crystal & space group & method & result \\
\hline
Ni$_2$Y & P6/mmm, hexagonal & r²SCAN & ρλ product along the least favorable axis 23.8 ×10⁻¹⁶ Ω m² \\
ZnAg$_2$Pt$_5$ & I4/mmm, tetragonal & r²SCAN & ρλ product along the least favorable axis 31.7 ×10⁻¹⁶ Ω m² \\
GaAgLa$_2$ & P4/mmm, tetragonal & r²SCAN & ρλ product along the least favorable axis 24.5 ×10⁻¹⁶ Ω m²; transport spin polarization -21 % \\
La8CoIrPd2 & P2/m & r²SCAN & ρλ product along the least favorable axis 34.4 ×10⁻¹⁶ Ω m² \\
Cu$_4$Ca$_2$AsP$_3$ & P$\bar{4}$m2, tetragonal & r²SCAN & ρλ product along the least favorable axis 74.0 ×10⁻¹⁶ Ω m² \\
BaAu11In & C2/m & r²SCAN & ρλ product along the least favorable axis 24.4 ×10⁻¹⁶ Ω m² \\
NbZrSe$_4$ & P2/m, monoclinic & r²SCAN+rVV10 & ρλ product along the least favorable axis 168 ×10⁻¹⁶ Ω m² \\
Ca5LaMg4 & P4/mmm & r²SCAN & ρλ product along the least favorable axis 54.8 ×10⁻¹⁶ Ω m² \\
Pt$_2$Li$_5$Si & P$\bar{4}$m2, tetragonal & r²SCAN & ρλ product along the least favorable axis 22.9 ×10⁻¹⁶ Ω m² \\
Ir3Cu & R-3m & r²SCAN & ρλ product along the least favorable axis 8.98 ×10⁻¹⁶ Ω m² \\
Zn$_2$Cu$_3$La & Cmmm, orthorhombic & r²SCAN & ρλ product along the least favorable axis 15.1 ×10⁻¹⁶ Ω m² \\
Y$_2$La$_3$ & R$\bar{3}$m, rhombohedral & r²SCAN & ρλ product along the least favorable axis 24.3 ×10⁻¹⁶ Ω m²; transport spin polarization -6 % \\
V2IrN & R-3m & r²SCAN & ρλ product along the least favorable axis 16.7 ×10⁻¹⁶ Ω m² \\
Cu2ScTe3 & C2/m & r²SCAN+rVV10 & ρλ product along the least favorable axis 67.0 ×10⁻¹⁶ Ω m² \\
Sr2PdCu4Si3 & P-4m2 & r²SCAN & ρλ product along the least favorable axis 38.5 ×10⁻¹⁶ Ω m² \\
SnZn$_2$Ir$_2$RhY$_3$ & Amm2, orthorhombic & r²SCAN & ρλ product along the least favorable axis 24.4 ×10⁻¹⁶ Ω m² \\